1. ordered Sn₀.₂₅Ge₀.₇₅Te in C2/m, [100] axis strained uniaxially by -1.2%: DFT (PBEsol) energy relative to the unstrained cell 0.811 meV/atom, uniaxial stress, positive in tension -0.773 GPa
2. Ba2YNbO6 in Fm-3m, +0.5% biaxial strain in the (111) plane: RPBE energy relative to the unstrained cell 0.416 meV/atom, mean in-plane stress, positive in tension 1.078 GPa